Calculated properties

- orthorhombic silicon carbodiimide nitride in Aea2, K-for-Si substitution: DD-RSH-CAM distance from the K atom to its nearest neighbour, C (charge -1) 2.62 Å, displacement of the K atom from the lattice site (charge -1) 1.67 Å, distance from the K atom to its nearest neighbour, N (charge -2) 2.52 Å, displacement of the K atom from the lattice site (charge -2) 1.54 Å, distance from the K atom to its nearest neighbour, N (charge -3) 2.49 Å, displacement of the K atom from the lattice site (charge -3) 1.27 Å